Computed values

PdAsSe$_{4}$ (No. 10) was studied in r2SCAN+rVV10, where its elastic constant (C46) equals -3.3 GPa.
Within r2SCAN meta-GGA, Ca$_{3}$Pd$_{4}$P$_{4}$ (No. 47) (remark: metallic, and in good metals electrons carry most of the heat) is found to have a bulk over shear modulus of 2.18, a longitudinal sound speed of 5.50 km/s, a transverse sound speed of 2.93 km/s, a mean sound speed of 3.28 km/s, a Debye temperature of 370 K and a minimum lattice thermal conductivity of 0.91 W/(m K).
Within r2SCAN meta-GGA, La$_{12}$GeSi$_{6}$ (No. 204) is found to have a mean Bader basin volume (La) of 29.1 Å³, a mean Bader basin volume (Ge) of 43.9 Å³ and a mean Bader basin volume (Si) of 28.3 Å³.
Within r2SCAN+rVV10, KCeCoSe3 (Cmcm) is found to have a volume of 27.4 Å³ per atom.
Ra$_{3}$Y$_{2}$Cu$_{2}$PtO$_{10}$ (No. 12) was studied in r2SCAN+U, where its electrons per atom (filled shells, O 2p) equals 5.1 and its band centre from the valence band top (filled shells, O 2p) equals -2.50 eV.
Fe(AsF$_{3}$)$_{2}$(AsF$_{6}$)$_{2}$ (No. 14) was studied in r2SCAN+U+rVV10, where its elastic constant (C11) equals 42.5 GPa, its elastic constant (C12) equals 12.0 GPa, its elastic constant (C13) equals 11.3 GPa, its elastic constant (C22) equals 24.1 GPa, its elastic constant (C23) equals 11.9 GPa and its elastic constant (C33) equals 43.7 GPa.
Within r2SCAN meta-GGA, Ba$_{3}$Ga$_{2}$Al$_{3}$ (No. 63) is found to have an absorption of a small sphere in water (400 to 700 nm) of 14 μm²/μm³ and an absorption of a small sphere in water (700 to 1350 nm) of 6.3 μm²/μm³.
ScAgIn (No. 189) was studied in r2SCAN meta-GGA, where its energy of formation equals -0.40 eV per atom.
TiCuAg (No. 129) was studied in r2SCAN meta-GGA, where its resistivity times mean free path along worst axis equals 29.8 ×10⁻¹⁶ Ω m².
C$_{10}$H$_{12}$Co$_{2}$N$_{2}$O$_{10}$ (No. 14) was studied in r2SCAN+rVV10, where its electron density of states mass equals 9.6 m_e, its effective density of conduction states at 300 K equals 7.4e+20 per cm³, its distance to the next conduction band of its spin equals 0.00 eV, its hole density of states mass equals 18 m_e, its effective density of valence states at 300 K equals 1.9e+21 per cm³ and its distance to the next valence band of its spin equals 0.00 eV.
Within r2SCAN+U+rVV10, VI$_{2}$Br (No. 12) is found to have a magnetisation of 0.18 T.
Within r2SCAN meta-GGA, Sc$_{4}$ZrN$_{5}$ (No. 71) is found to have a reflectance (450 nm) of 26 %, a reflectance (550 nm) of 16 %, a reflectance (633 nm) of 7 % and a reflectance (650 nm) of 6 %.
V$_{3}$MoGa$_{2}$C$_{2}$ (No. 156) was studied in r2SCAN meta-GGA, where its reflectance (450 nm) equals 51 %, its reflectance (550 nm) equals 47 %, its reflectance (633 nm) equals 48 % and its reflectance (650 nm) equals 48 %.
Ag2AuTe2 (#12) was studied in r2SCAN+rVV10, where its volume equals 24.1 Å³ per atom.
Within r2SCAN meta-GGA, SrGa2SnO6 (R-3) is found to have a mean Bader basin volume (Sr) of 19.3 Å³, a mean Bader basin volume (Ga) of 7.3 Å³, a mean Bader basin volume (Sn) of 10.1 Å³ and a mean Bader basin volume (O) of 15.5 Å³.
HfTi2TaN4 (P2/m) was studied in r2SCAN meta-GGA, where its colour CIELAB (L*) equals 93, its colour CIELAB (a*) equals -2, its colour CIELAB (b*) equals 16 and its colour CIELAB (C*) equals 16.
Within r2SCAN meta-GGA, ordered Ba$_{0.125}$Ca$_{0.875}$ (No. 71) is found to have an energy of formation of 0.03 eV per atom.
La$_{4}$IrPtSe$_{2}$ (No. 10) was studied in r2SCAN+rVV10, where its states at Fermi level with spin-orbit coupling equals 0.71 per eV per atom.
As measured, PrH2 (Fm-3m) has a formation enthalpy of -200 kJ/mol, or -0.691 eV/atom (single crystal, 298 K). Within r2SCAN meta-GGA, PrH$_{2}$ (No. 225) is found to have an energy of formation of -0.72 eV per atom.
C$_{20}$H$_{18}$B$_{2}$N$_{2}$O$_{12}$ (No. 2) was studied in r2SCAN+rVV10, where its field gradient Vzz (B) equals 2.96 ×10²¹ V/m², its field gradient's asymmetry (B) equals 0.22, its quadrupole coupling size (B) equals 2.90 MHz, its highest NQR line (B) equals 1.46 MHz, its field gradient Vzz (N) equals 1.95 ×10²¹ V/m² and its field gradient's asymmetry (N) equals 0.28.
Within r2SCAN meta-GGA, Y3Rh7Pd2 (R-3m) is found to have a nearest neighbours (Rh–Rh) of 2.60 Å, a nearest neighbours (Rh–Pd) of 2.67 Å, a nearest neighbours (Y–Rh) of 2.99 Å and a nearest neighbours (Y–Pd) of 3.02 Å.
Within r2SCAN meta-GGA, Y$_{4}$Ga$_{2}$Sn$_{5}$ (No. 10) is found to have an electrons per atom (filled shells, Sn 5s) of 1.3, a band centre from the Fermi level (filled shells, Sn 5s) of -7.67 eV, an electrons per atom (filled shells, Sn 5p) of 2.8 and a band centre from the Fermi level (filled shells, Sn 5p) of -2.97 eV.
Sr$_{2}$BiNiO$_{6}$ (No. 14) was studied in r2SCAN+U, where its bulk over shear modulus equals 2.20, its longitudinal sound speed equals 5.36 km/s, its transverse sound speed equals 2.85 km/s, its mean sound speed equals 3.19 km/s, its Debye temperature equals 404 K and its minimum lattice thermal conductivity equals 1.1 W/(m K).
Within r2SCAN meta-GGA, Ca$_{6}$Au$_{5}$Ga (No. 71) is found to have an energy of formation of -0.75 eV per atom.
Within r2SCAN meta-GGA, RuIr$_{3}$O$_{8}$ (No. 71) is found to have a colour CIELAB (L*) of 52, a colour CIELAB (a*) of 21, a colour CIELAB (b*) of 8 and a colour CIELAB (C*) of 22.
Fe4Ir2InSi (P-4m2) was studied in r2SCAN meta-GGA, where its states at the Fermi level per eV per atom of its element (Fe 3d) equals 0.61, its states at the Fermi level per eV per atom of its element (Ir 5d) equals 0.50, its states at the Fermi level per eV per atom of its element (In 5s) equals 0.023, its states at the Fermi level per eV per atom of its element (In 5p) equals 0.20 and its states at the Fermi level per eV per atom of its element (Si 3p) equals 0.20.
Within r2SCAN+rVV10 shifted to the HSE06 gap, C$_{3}$H$_{9}$ClN$_{2}$O$_{2}$ (No. 4) is found to have an onset of direct absorption at 1 per μm of 6.68 eV, a computed onset above band gap of 0.04 eV, an onset of direct absorption at 10 per μm of 6.74 eV, a direct absorption at 589 nm of 0.00 per μm and an efficiency of an ideal solar cell 0.5 μm thick by direct absorption of 0.0 %.
Within r2SCAN meta-GGA, Zr6CrRu5 (Immm) is found to have an energy of formation of -0.56 eV per atom.
Y$_{2}$Ir$_{5}$B$_{2}$ (No. 166) was studied in r2SCAN meta-GGA, where its energy of formation equals -0.81 eV per atom.
ZnMnSiO$_{4}$ (No. 63) was studied in r2SCAN + spin-orbit coupling, where its magnetic anisotropy constant equals 0.058 MJ/m³ and its magnetic anisotropy energy equals 0.028 meV per magnetic atom.
Within r2SCAN meta-GGA, Gd$_{2}$Ti$_{2}$O$_{7}$ (No. 36) is found to have a magnetisation of 0.62 T.
YAgSnS3 (Pnma) was studied in r2SCAN meta-GGA, where its mean Bader basin volume (Ag) equals 21.3 Å³, its mean Bader basin volume (Y) equals 15.0 Å³, its mean Bader basin volume (Sn) equals 25.0 Å³ and its mean Bader basin volume (S) equals 27.8 Å³.